a collision-limit estimate on CCSD(T)//PBE0-D3(BJ) predicts that the gas-phase reaction GeMe3(NMe2) → GeMe3 + NMe2 (remark: not checked against measurements) has an upper limit of log10 k∞ (k∞ in s⁻¹) at 200 °C of -16.3, an upper limit of log10 k∞ (k∞ in s⁻¹) at 300 °C of -10.1 and an upper limit of log10 k∞ (k∞ in s⁻¹) at 400 °C of -5.7.

a collision-limit estimate on ωB97M-V//PBE0-D3(BJ) predicts that the gas-phase reaction MoCl5(NHMe) → MoCl5 + NHMe (remark: not checked against measurements; unsure, as CCSD(T) disagrees) has an upper limit of log10 k∞ (k∞ in s⁻¹) at 200 °C of 5.8, an upper limit of log10 k∞ (k∞ in s⁻¹) at 300 °C of 8.1 and an upper limit of log10 k∞ (k∞ in s⁻¹) at 400 °C of 9.7.

a collision-limit estimate on PBE0-D3(BJ) gives the gas-phase reaction La(iPr)3 → La(iPr)2 + iPr (remark: not checked against measurements) an upper limit of log10 k∞ (k∞ in s⁻¹) at 200 °C of -6.5, an upper limit of log10 k∞ (k∞ in s⁻¹) at 300 °C of -1.9 and an upper limit of log10 k∞ (k∞ in s⁻¹) at 400 °C of 1.4.

a collision-limit estimate on ωB97M(2)//PBE0-D3(BJ) predicts that the gas-phase reaction AuCl(thf) → AuCl + THF (thf: tetrahydrofuran) (remark: not checked against measurements) has an upper limit of log10 k∞ (k∞ in s⁻¹) at 200 °C of 1.7, an upper limit of log10 k∞ (k∞ in s⁻¹) at 300 °C of 4.5 and an upper limit of log10 k∞ (k∞ in s⁻¹) at 400 °C of 6.5.

a collision-limit estimate on CCSD(T)//PBE0-D3(BJ) predicts that the gas-phase reaction SiBr4 → SiBr3 + Br (remark: not checked against measurements) has an upper limit of log10 k∞ (k∞ in s⁻¹) at 200 °C of -22.7, an upper limit of log10 k∞ (k∞ in s⁻¹) at 300 °C of -15.6 and an upper limit of log10 k∞ (k∞ in s⁻¹) at 400 °C of -10.7.

a collision-limit estimate on PBE0-D3(BJ) predicts that the gas-phase reaction W(iPr)Cl5 → WCl5 + iPr (remark: not checked against measurements; spin-orbit coupling is treated only roughly; at the collision or kT/h limit) has an upper limit of log10 k∞ (k∞ in s⁻¹) at 300 °C of 13.1 and an upper limit of log10 k∞ (k∞ in s⁻¹) at 400 °C of 13.1.

a collision-limit estimate on PBE0-D3(BJ) predicts that the gas-phase reaction ZnI → Zn + I (remark: not checked against measurements) has an upper limit of log10 k∞ (k∞ in s⁻¹) at 200 °C of 1.0, an upper limit of log10 k∞ (k∞ in s⁻¹) at 300 °C of 3.2 and an upper limit of log10 k∞ (k∞ in s⁻¹) at 400 °C of 4.8.

a collision-limit estimate on PBE0-D3(BJ) predicts that the gas-phase reaction YCp2(SiMe3) → YCp2 + SiMe3 (remark: not checked against measurements) has an upper limit of log10 k∞ (k∞ in s⁻¹) at 200 °C of -7.6, an upper limit of log10 k∞ (k∞ in s⁻¹) at 300 °C of -3.0 and an upper limit of log10 k∞ (k∞ in s⁻¹) at 400 °C of 0.3.

a collision-limit estimate on r2SCAN-D4//PBE0-D3(BJ) predicts that the gas-phase reaction SnCpCl3 → SnCpCl2 + Cl (remark: not checked against measurements) has an upper limit of log10 k∞ (k∞ in s⁻¹) at 200 °C of -19.5, an upper limit of log10 k∞ (k∞ in s⁻¹) at 300 °C of -13.0 and an upper limit of log10 k∞ (k∞ in s⁻¹) at 400 °C of -8.5.

a collision-limit estimate on r2SCAN-D4//PBE0-D3(BJ) predicts that the gas-phase reaction CuCl(OH2) → CuCl + H2O (remark: not checked against measurements) has an upper limit of log10 k∞ (k∞ in s⁻¹) at 200 °C of 2.1, an upper limit of log10 k∞ (k∞ in s⁻¹) at 300 °C of 4.6 and an upper limit of log10 k∞ (k∞ in s⁻¹) at 400 °C of 6.3.

a collision-limit estimate on PBE0-D3(BJ) gives the gas-phase reaction Hf(NMe2)3(hmds) → Hf(NMe2)3 + hmds (hmds: bis(trimethylsilyl)amido) (remark: not checked against measurements) an upper limit of log10 k∞ (k∞ in s⁻¹) at 200 °C of -30.2, an upper limit of log10 k∞ (k∞ in s⁻¹) at 300 °C of -21.2 and an upper limit of log10 k∞ (k∞ in s⁻¹) at 400 °C of -14.9.

a collision-limit estimate on ωB97M(2)//PBE0-D3(BJ) predicts that the gas-phase reaction Y(SiH3)3 → Y(SiH3)2 + SiH3 (remark: not checked against measurements) has an upper limit of log10 k∞ (k∞ in s⁻¹) at 200 °C of -9.1, an upper limit of log10 k∞ (k∞ in s⁻¹) at 300 °C of -4.6 and an upper limit of log10 k∞ (k∞ in s⁻¹) at 400 °C of -1.4.

a collision-limit estimate on ωB97M(2)//PBE0-D3(BJ) gives the gas-phase reaction GaH2(OiPr) → GaH2 + OiPr (remark: not checked against measurements) an upper limit of log10 k∞ (k∞ in s⁻¹) at 200 °C of -26.4, an upper limit of log10 k∞ (k∞ in s⁻¹) at 300 °C of -18.6 and an upper limit of log10 k∞ (k∞ in s⁻¹) at 400 °C of -13.1.

a collision-limit estimate on PBE0-D3(BJ) gives the gas-phase reaction [In(OMe)3]2 → 2 In(OMe)3 (remark: not checked against measurements) an upper limit of log10 k∞ (k∞ in s⁻¹) at 200 °C of -4.5, an upper limit of log10 k∞ (k∞ in s⁻¹) at 300 °C of -0.4 and an upper limit of log10 k∞ (k∞ in s⁻¹) at 400 °C of 2.4.

a collision-limit estimate on PBE0-D3(BJ) gives the gas-phase reaction Ge(CH2Ph)Cl3 → GeCl3 + CH2Ph (remark: not checked against measurements) an upper limit of log10 k∞ (k∞ in s⁻¹) at 200 °C of -9.5, an upper limit of log10 k∞ (k∞ in s⁻¹) at 300 °C of -4.4 and an upper limit of log10 k∞ (k∞ in s⁻¹) at 400 °C of -0.7.

a collision-limit estimate on CCSD(T)//PBE0-D3(BJ) predicts that the gas-phase reaction BMe(OH)2 → BMe(OH) + OH (remark: not checked against measurements) has an upper limit of log10 k∞ (k∞ in s⁻¹) at 200 °C of -49.3, an upper limit of log10 k∞ (k∞ in s⁻¹) at 300 °C of -37.5 and an upper limit of log10 k∞ (k∞ in s⁻¹) at 400 °C of -29.2.

a collision-limit estimate on CCSD(T)//PBE0-D3(BJ) predicts that the gas-phase reaction GaH2Et → GaH2 + Et (remark: not checked against measurements) has an upper limit of log10 k∞ (k∞ in s⁻¹) at 200 °C of -14.5, an upper limit of log10 k∞ (k∞ in s⁻¹) at 300 °C of -8.7 and an upper limit of log10 k∞ (k∞ in s⁻¹) at 400 °C of -4.7.

a collision-limit estimate on ωB97M-V//PBE0-D3(BJ) gives the gas-phase reaction Be(NMe2)2 → Be(NMe2) + NMe2 (remark: not checked against measurements) an upper limit of log10 k∞ (k∞ in s⁻¹) at 200 °C of -28.3, an upper limit of log10 k∞ (k∞ in s⁻¹) at 300 °C of -19.9 and an upper limit of log10 k∞ (k∞ in s⁻¹) at 400 °C of -14.0.

a collision-limit estimate on PBE0-D3(BJ) gives the gas-phase reaction Sn(tBu)(NMe2)3 → Sn(tBu)(NMe2)2 + NMe2 (remark: not checked against measurements) an upper limit of log10 k∞ (k∞ in s⁻¹) at 200 °C of -4.2, an upper limit of log10 k∞ (k∞ in s⁻¹) at 300 °C of 0.1 and an upper limit of log10 k∞ (k∞ in s⁻¹) at 400 °C of 3.1.

a collision-limit estimate on PBE0-D3(BJ) predicts that the gas-phase reaction CH3Cl → CH3 + Cl (remark: not checked against measurements) has an upper limit of log10 k∞ (k∞ in s⁻¹) at 200 °C of -21.8, an upper limit of log10 k∞ (k∞ in s⁻¹) at 300 °C of -15.0 and an upper limit of log10 k∞ (k∞ in s⁻¹) at 400 °C of -10.3.

a collision-limit estimate on ωB97M(2)//PBE0-D3(BJ) gives the gas-phase reaction Ti(iBu)(OMe)3 → Ti(OMe)3 + iBu (remark: not checked against measurements) an upper limit of log10 k∞ (k∞ in s⁻¹) at 200 °C of -3.5, an upper limit of log10 k∞ (k∞ in s⁻¹) at 300 °C of 1.0 and an upper limit of log10 k∞ (k∞ in s⁻¹) at 400 °C of 4.1.

a collision-limit estimate on ωB97M-V//PBE0-D3(BJ) predicts that the gas-phase reaction AlMeCl2(NMe3) → AlMeCl2 + NMe3 (remark: not checked against measurements) has an upper limit of log10 k∞ (k∞ in s⁻¹) at 200 °C of 1.5, an upper limit of log10 k∞ (k∞ in s⁻¹) at 300 °C of 4.5 and an upper limit of log10 k∞ (k∞ in s⁻¹) at 400 °C of 6.6.

a collision-limit estimate on ωB97M-V//PBE0-D3(BJ) predicts that the gas-phase reaction V(O)Me3 → V(O)Me2 + Me (remark: not checked against measurements) has an upper limit of log10 k∞ (k∞ in s⁻¹) at 200 °C of -6.9, an upper limit of log10 k∞ (k∞ in s⁻¹) at 300 °C of -2.5 and an upper limit of log10 k∞ (k∞ in s⁻¹) at 400 °C of 0.6.

a collision-limit estimate on ωB97M-V//PBE0-D3(BJ) gives the gas-phase reaction GeCl3(NMe2) → GeCl3 + NMe2 (remark: not checked against measurements) an upper limit of log10 k∞ (k∞ in s⁻¹) at 200 °C of -13.1, an upper limit of log10 k∞ (k∞ in s⁻¹) at 300 °C of -7.4 and an upper limit of log10 k∞ (k∞ in s⁻¹) at 400 °C of -3.4.

a collision-limit estimate on ωB97M(2)//PBE0-D3(BJ) predicts that the gas-phase reaction PMe2(SH) → PMe2 + SH (remark: not checked against measurements) has an upper limit of log10 k∞ (k∞ in s⁻¹) at 200 °C of -14.8, an upper limit of log10 k∞ (k∞ in s⁻¹) at 300 °C of -9.1 and an upper limit of log10 k∞ (k∞ in s⁻¹) at 400 °C of -5.2.

a collision-limit estimate on ωB97M-V//PBE0-D3(BJ) predicts that the gas-phase reaction VO(NEtMe)3 → VO(NEtMe)2 + NEtMe (remark: not checked against measurements; unsure, as CCSD(T) disagrees) has an upper limit of log10 k∞ (k∞ in s⁻¹) at 200 °C of -7.9, an upper limit of log10 k∞ (k∞ in s⁻¹) at 300 °C of -2.8 and an upper limit of log10 k∞ (k∞ in s⁻¹) at 400 °C of 0.8.

a collision-limit estimate on CCSD(T)//PBE0-D3(BJ) predicts that the gas-phase reaction MoO2I2 → MoO2I + I (remark: not checked against measurements) has an upper limit of log10 k∞ (k∞ in s⁻¹) at 200 °C of -13.6, an upper limit of log10 k∞ (k∞ in s⁻¹) at 300 °C of -8.2 and an upper limit of log10 k∞ (k∞ in s⁻¹) at 400 °C of -4.4.

a collision-limit estimate on ωB97M(2)//PBE0-D3(BJ) gives the gas-phase reaction Se(vinyl)2 → Se(vinyl) + vinyl (remark: not checked against measurements) an upper limit of log10 k∞ (k∞ in s⁻¹) at 200 °C of -14.9, an upper limit of log10 k∞ (k∞ in s⁻¹) at 300 °C of -9.0 and an upper limit of log10 k∞ (k∞ in s⁻¹) at 400 °C of -4.9.

a collision-limit estimate on r2SCAN-D4//PBE0-D3(BJ) predicts that the gas-phase reaction Pt(mmp)2 → Pt(mmp) + mmp (mmp: 1-methoxy-2-methyl-2-propoxo) (remark: not checked against measurements) has an upper limit of log10 k∞ (k∞ in s⁻¹) at 200 °C of -20.1, an upper limit of log10 k∞ (k∞ in s⁻¹) at 300 °C of -12.7 and an upper limit of log10 k∞ (k∞ in s⁻¹) at 400 °C of -7.4.

a collision-limit estimate on ωB97M-V//PBE0-D3(BJ) gives the gas-phase reaction Ga(OH)3 → Ga(OH)2 + OH (remark: not checked against measurements) an upper limit of log10 k∞ (k∞ in s⁻¹) at 200 °C of -28.0, an upper limit of log10 k∞ (k∞ in s⁻¹) at 300 °C of -20.0 and an upper limit of log10 k∞ (k∞ in s⁻¹) at 400 °C of -14.3.

a collision-limit estimate on ωB97M-V//PBE0-D3(BJ) predicts that the gas-phase reaction Al(CH2Ph)Cl2 → AlCl2 + CH2Ph (remark: not checked against measurements) has an upper limit of log10 k∞ (k∞ in s⁻¹) at 200 °C of -14.0, an upper limit of log10 k∞ (k∞ in s⁻¹) at 300 °C of -8.2 and an upper limit of log10 k∞ (k∞ in s⁻¹) at 400 °C of -4.1.

a collision-limit estimate on ωB97M(2)//PBE0-D3(BJ) gives the gas-phase reaction [GaPh3]2 → 2 GaPh3 (remark: not checked against measurements; the dimer is a loose pair; at the collision or kT/h limit) an upper limit of log10 k∞ (k∞ in s⁻¹) at 200 °C of 13.0.